DFT results

When NiRuS4 (P21/c) is calculated with r2SCAN, the shear modulus is 96 GPa and the Young's modulus is 231 GPa. When the (21-31) facet of C40 TiSi2 (P6222) is calculated with PBEsol, the surface energy σ is 2.06 J/m^2. We ran the study of a defect in HSE06 (with r²SCAN's lattice and size correction) on an interstitial hydrogen atom in ceria (CeO2) (Fm-3m) and found that its deepest defect energy level above the VBM or below the CBM, whichever is closer (DFT-HSE06) is 0.62 eV, its depth of the hydrogen interstitial donor level below the conduction band edge, from HSE06 is 0.62 eV and its HSE06 defect formation energy of interstitial hydrogen in the +1 charge state (Fermi level at the VBM, H2 gas reservoir) is -1.50 eV. We ran r2SCAN on Zr2Ni2As3 (C2/m) and found that its heat of formation is -0.88 eV per atom. When Pt on Ge's site in post-perovskite MgGeO3 (Cmcm) is calculated with r²SCAN, against HSE06's band edges, the donor level below the CBM is 3.33 eV, the acceptor charge transition level referenced to the VBM is 4.03 eV and the distance of the deepest charge transition level from the closer band edge is 1.40 eV. When SrAl2Ge2 (P-3m1) is calculated with r2SCAN, the heat of formation is -0.49 eV per atom. When K3GdBr6 (C2) is calculated with r²SCAN+rVV10 (remark: the magnetic order is undecided), the net magnetization is 0.70 μB/atom. We ran HSE06 on Pb2AuI7 (P-1) and found that its computed band gap is 1.42 eV. When Sr2CrZrO6 (I4/m) is calculated with HSE06, the computed band gap is 2.15 eV. We ran r²SCANh on Zn15SnGe16As8P24 (P1) and found that its computed Eg^SOC is 0.69 eV, its ρ_calc is 4.52 g/cm3 and its signed distance to the hull of all other phases (positive above) is 40 meV/atom. We ran r2SCAN on a neutral titanium vacancy in V-phase Ti4Ni4Si7 and found that its total magnetic moment change ΔM upon vacancy formation is 0.00 Bohr magnetons. When Bi3InS6 (P21/m) is calculated with HSE06, the computed band gap is 1.94 eV. When Sr4SiN4 (P-1) is calculated with r2SCAN, the heat of formation is -1.01 eV per atom. We ran the study of doping limits (r²SCAN, against HSE06's band edges) on HfTiO4 (P21212) and found that its n-type Fermi-level pinning position below the conduction band edge is -0.28 eV and its p-type doping limit above the VBM is 1.82 eV. We ran r²SCAN+rVV10 on the (111) facet of Nb3W (Fm-3m) and found that its E_vac − EF is 3.93 eV. When the (116) facet of ThCu2Si2 (I4/mmm) is calculated with r2SCAN, the E_vac − EF is 3.90 eV. When the (010) facet of HgBe2Se3 (Fdd2) is calculated with HSE06, as a correction to r²SCAN+rVV10, the HSE06 depth of the valence band maximum below the vacuum level is 6.13 eV and the EA (HSE06) is 3.58 eV. When Tm2GaTe (Cmcm) is calculated with r2SCAN, the ρ_calc is 8.84 g/cm3, the signed distance to the hull of all other phases (positive above) is -6 meV/atom and the DOS at EF is 0.56 per eV per atom. When SrEr2O4 (Pnma) is calculated with DD-r²SCANH (remark: 4f levels left out), the computed band gap is 6.54 eV. When LuMnO3 (Pnma) is calculated with r²SCAN+U, the heat of formation is -3.00 eV per atom. We ran r2SCAN on Ta6S (P-1) and found that its elongation of the Wulff shape is 1.08, its Wulff shape flatness is 1.12, its Wulff area fraction of the main facet family is 20.5 %, its weighted surface energy of the Wulff shape is 2.26 J/m^2, its energy of formation of a 5 nm nanocrystal is -0.008 eV per atom and its sphericity (Wulff construction) is 0.94. When a nickel-on-antimony substitution in SbAsS3 (Pnma) is calculated with r²SCAN+rVV10, against HSE06's band edges, the donor level below the CBM is 1.21 eV, the acceptor charge transition level referenced to the VBM is 0.69 eV and the distance of the deepest charge transition level from the closer band edge is 0.86 eV. We ran r2SCAN on Ta2Mo2C3 (R-3m) and found that its K0 is 298 GPa. We ran r2SCAN on ScZr3CON2 (P4/mmm) and found that its K0 is 235 GPa.